Q: What does HSE06 ΔSCF on r2SCAN+rVV10 geometries give for a surface O atom (bonded to 3 La, and to Si of the adsorbate; 0.6 Å above the adsorbate-free surface's top heavy atom) beside reacted SiHCl3 (split into Cl2HSi (on La and O) and Cl (on La)) on La2O3(0001) (hexagonal phase, clean surface) (adsorbed at a surface density of 0.83 × 10¹⁴ per cm²) (remark: its lab check passed, but had no case like this; other products may be lower; a little less sure, as it converged slowly)?
A: The O 1s core ionization energy (relative to the vacuum level of the surface with no adsorbate, calibrated using one experimental peak) is 535.78 eV.

Q: What does HSE06 ΔSCF on r2SCAN+rVV10 geometries give for a surface O atom (bonded to H and 2 Al, and to Al of the adsorbate; donating an H bond to O; 0.2 Å above the adsorbate-free surface's top heavy atom) beside the adsorbed product of the step O-H* + AlMe3 → O-AlMe2* + CH4 on hydroxyl-covered (0001) face of alpha-Al2O3 bearing 15.3 bridged OH groups per square nanometre (adsorbed at a surface density of 0.73 × 10¹⁴ per cm²) (remark: its lab check passed, but had no case like this; the product may have lower forms)?
A: The O 1s core ionization energy (relative to the vacuum level of the surface with no adsorbate, calibrated using one experimental peak) is 536.64 eV and the oxygen 1s core-electron binding energy shift (ΔCEBE) from the same level in the substrate is 2.49 eV.

Q: What does PBEsol ΔSCF on r2SCAN+rVV10 geometries give for a surface O atom (bonded to 3 Hf, and to Mg of the adsorbate; 1.8 Å below the adsorbate-free surface's top heavy atom) beside the adsorbed product of the step O-H* + MgCp2 → O-Mg(C5H5)* + CpH on hydroxylated m-HfO2(-111) termination (per nm²: 2.3 terminal OH, 2.3 μ-OH, 2.3 H2O) (adsorbed at a surface density of 0.76 × 10¹⁴ per cm²) (remark: its lab check passed, but had no case like this; the product may have lower forms)?
A: The O 1s core ionization energy (relative to the vacuum level of the surface with no adsorbate, calibrated using one experimental peak) is 534.77 eV and the oxygen 1s core-electron binding energy shift (ΔCEBE) from the same level in the substrate is -0.11 eV.

Task: estimate the HSE06 ΔSCF on r2SCAN+rVV10 geometries result for an O atom (in C2H6AlO; bonded to C and Al; accepting an H bond from O) of the adsorbed product of the step O-AlMe2* + N2O → O-AlMe(OMe)* + N2 (earlier: AlMe3 monomer binds at O-H and loses Me as CH4) on OH-terminated α-cristobalite SiO2(101) bearing 4.9 single Si–OH groups per square nanometer (adsorbed at a surface density of 0.61 × 10¹⁴ per cm²) (remark: its lab check passed, but had no case like this; the product may have lower forms).
Answer: O 1s core ionization energy (relative to the vacuum level of the surface with no adsorbate, calibrated using one experimental peak) 537.16 eV and oxygen 1s core-electron binding energy shift (ΔCEBE) from the same level in the substrate -0.80 eV